DFT results

gas-phase formation of Ti(SiH3)F3 and SiH3F from TiF4 and Si2H6 by silylation by transition-state theory with Eckart tunneling on r²SCAN-D4//ωB97X-D3(BJ) (remark: not checked against measurements) => log10 of the rate constant in cm³ molecule⁻¹ s⁻¹ (100 °C, high-pressure limit) -34.5, log10 of the rate constant in cm³ molecule⁻¹ s⁻¹ (200 °C, high-pressure limit) -30.1, log10 of the rate constant in cm³ molecule⁻¹ s⁻¹ (300 °C, high-pressure limit) -27.2, log10 of the rate constant in cm³ molecule⁻¹ s⁻¹ (400 °C, high-pressure limit) -25.2
gas-phase silylation ScCp3 + SiH4 → Sc(SiH3)Cp2 + CpH by transition-state theory with Eckart tunneling on PBE0-D3(BJ)//ωB97X-D3(BJ) (remark: not checked against measurements) => log10 of the rate constant in cm³ molecule⁻¹ s⁻¹ (100 °C, high-pressure limit) -24.3, log10 of the rate constant in cm³ molecule⁻¹ s⁻¹ (200 °C, high-pressure limit) -21.9, log10 of the rate constant in cm³ molecule⁻¹ s⁻¹ (300 °C, high-pressure limit) -20.3, log10 of the rate constant in cm³ molecule⁻¹ s⁻¹ (400 °C, high-pressure limit) -19.1
gas-phase reaction Si(CH3)3(N(CH3)2) + Si(OH)3(Si(OH)3) → Si(CH3)3(Si(OH)3) + Si(OH)3(N(CH3)2), second reactant: a molecular model of an oxygen vacancy, which is an Si-Si bond; surface modeled: silica by transition-state theory with Eckart tunneling on r²SCAN-D4//ωB97X-D3(BJ) (remark: not checked against measurements; part of the path wasn't followed, so the barrier may be higher) => log10 of the rate constant in cm³ molecule⁻¹ s⁻¹ (100 °C, high-pressure limit) -34.0, log10 of the rate constant in cm³ molecule⁻¹ s⁻¹ (200 °C, high-pressure limit) -30.7, log10 of the rate constant in cm³ molecule⁻¹ s⁻¹ (300 °C, high-pressure limit) -28.5, log10 of the rate constant in cm³ molecule⁻¹ s⁻¹ (400 °C, high-pressure limit) -27.0
the gas-phase ligand exchange SiH(CH3)3 + Zn(C2H5)2 → SiH(CH2CH3)(CH3)2 + Zn(C2H5)(CH3) by transition-state theory with Eckart tunneling on ωB97M-V//ωB97X-D3(BJ) (remark: not checked against measurements) => log10 of the rate constant in cm³ molecule⁻¹ s⁻¹ (100 °C, high-pressure limit) -42.0, log10 of the rate constant in cm³ molecule⁻¹ s⁻¹ (200 °C, high-pressure limit) -36.4, log10 of the rate constant in cm³ molecule⁻¹ s⁻¹ (300 °C, high-pressure limit) -32.7, log10 of the rate constant in cm³ molecule⁻¹ s⁻¹ (400 °C, high-pressure limit) -30.1
gas-phase abstraction Ir(MeCp)(chd) + OH → Ir(cyclo[C(CH2)CHCHCHCH])(chd) + H2O, chd: 1,3-cyclohexadiene by transition-state theory with Eckart tunneling on r²SCAN-D4//ωB97X-D3(BJ) (remark: not checked against measurements) => log10 of the rate constant in cm³ molecule⁻¹ s⁻¹ (100 °C, high-pressure limit) -9.3, log10 of the rate constant in cm³ molecule⁻¹ s⁻¹ (200 °C, high-pressure limit) -9.4, log10 of the rate constant in cm³ molecule⁻¹ s⁻¹ (300 °C, high-pressure limit) -9.8, log10 of the rate constant in cm³ molecule⁻¹ s⁻¹ (400 °C, high-pressure limit) -10.1
the gas-phase reaction Ru(cyclo[CHCHCHCHN])(EtCp) + Si(NH2)4 → Ru(NHSi(NH2)3)(EtCp) + cyclo[CHCHCHCHNH], second reactant: a molecular model of an amino group; surface modeled: silicon nitride by transition-state theory with Eckart tunneling on PBE0-D3(BJ)//ωB97X-D3(BJ) (remark: not checked against measurements; another of the model's groups binds in the highest saddle, which may lie too low) => log10 of the rate constant in cm³ molecule⁻¹ s⁻¹ (100 °C, high-pressure limit) -27.7, log10 of the rate constant in cm³ molecule⁻¹ s⁻¹ (200 °C, high-pressure limit) -25.2, log10 of the rate constant in cm³ molecule⁻¹ s⁻¹ (300 °C, high-pressure limit) -23.5, log10 of the rate constant in cm³ molecule⁻¹ s⁻¹ (400 °C, high-pressure limit) -22.3
gas-phase oxidative addition of HCl to MoI4 to form MoHClI4 by transition-state theory with Eckart tunneling on ωB97M-V//ωB97X-D3(BJ) (remark: this method missed its lab check on rates; needs a change of spin, so may be far slower; may be far slower at low pressure; a path in another spin may be far faster) => log10 of the rate constant in cm³ molecule⁻¹ s⁻¹ (100 °C, singlet path, high-pressure limit) -34.6, log10 of the rate constant in cm³ molecule⁻¹ s⁻¹ (200 °C, singlet path, high-pressure limit) -30.1, log10 of the rate constant in cm³ molecule⁻¹ s⁻¹ (300 °C, singlet path, high-pressure limit) -27.0, log10 of the rate constant in cm³ molecule⁻¹ s⁻¹ (400 °C, singlet path, high-pressure limit) -24.9
gas-phase ligand exchange Pt(MeCp)(CH3)3 + Si2H6 → PtH(MeCp)(CH3)2 + CH3SiH2SiH3 by transition-state theory with Eckart tunneling on r²SCAN-D4//ωB97X-D3(BJ) (remark: not checked against measurements; part of the path wasn't followed, so the barrier may be higher) => log10 of the rate constant in cm³ molecule⁻¹ s⁻¹ (100 °C, high-pressure limit) -30.9, log10 of the rate constant in cm³ molecule⁻¹ s⁻¹ (200 °C, high-pressure limit) -27.6, log10 of the rate constant in cm³ molecule⁻¹ s⁻¹ (300 °C, high-pressure limit) -25.4, log10 of the rate constant in cm³ molecule⁻¹ s⁻¹ (400 °C, high-pressure limit) -23.8
the gas-phase silylation MoO2Cl2 + SiH4 → MoO2(SiH3)Cl + HCl by transition-state theory with Eckart tunneling on r²SCAN-D4//ωB97X-D3(BJ) (remark: not checked against measurements) => log10 of the rate constant in cm³ molecule⁻¹ s⁻¹ (100 °C, high-pressure limit) -34.6, log10 of the rate constant in cm³ molecule⁻¹ s⁻¹ (200 °C, high-pressure limit) -29.9, log10 of the rate constant in cm³ molecule⁻¹ s⁻¹ (300 °C, high-pressure limit) -26.8, log10 of the rate constant in cm³ molecule⁻¹ s⁻¹ (400 °C, high-pressure limit) -24.6
the gas-phase silylation MoCl5 + SiH4 → Mo(SiH3)Cl4 + HCl by transition-state theory with Eckart tunneling on CCSD(T)//ωB97X-D3(BJ) (ωB97X-V for some structures) (remark: not checked against measurements; its basis overbinds saddles with such heavy atoms, so the barrier is probably too low) => log10 of the rate constant in cm³ molecule⁻¹ s⁻¹ (100 °C, high-pressure limit) -24.8, log10 of the rate constant in cm³ molecule⁻¹ s⁻¹ (200 °C, high-pressure limit) -22.4, log10 of the rate constant in cm³ molecule⁻¹ s⁻¹ (300 °C, high-pressure limit) -20.7, log10 of the rate constant in cm³ molecule⁻¹ s⁻¹ (400 °C, high-pressure limit) -19.5
the gas-phase ligand exchange IrF6 + TiCl4 → IrClF5 + TiCl3F by transition-state theory with Eckart tunneling on ωB97M-V//ωB97X-D3(BJ) (remark: not checked against measurements; strong spin-orbit coupling is left out) => log10 of the rate constant in cm³ molecule⁻¹ s⁻¹ (100 °C, high-pressure limit) -23.0, log10 of the rate constant in cm³ molecule⁻¹ s⁻¹ (200 °C, high-pressure limit) -20.9, log10 of the rate constant in cm³ molecule⁻¹ s⁻¹ (300 °C, high-pressure limit) -19.6, log10 of the rate constant in cm³ molecule⁻¹ s⁻¹ (400 °C, high-pressure limit) -18.6
gas-phase reaction Al(CH3)3 + Si(OH)(NH2)3 → Al(OSi(NH2)3)(CH3)2 + CH4, second reactant: a molecular model of a silanol on nitride; surface modeled: silicon nitride by transition-state theory with Eckart tunneling on r²SCAN-D4//ωB97X-D3(BJ) (remark: not checked against measurements; overstated, as the saddle lies below the reactants) => log10 of the rate constant in cm³ molecule⁻¹ s⁻¹ (100 °C, high-pressure limit) -9.6, log10 of the rate constant in cm³ molecule⁻¹ s⁻¹ (200 °C, high-pressure limit) -10.4, log10 of the rate constant in cm³ molecule⁻¹ s⁻¹ (300 °C, high-pressure limit) -11.3, log10 of the rate constant in cm³ molecule⁻¹ s⁻¹ (400 °C, high-pressure limit) -11.8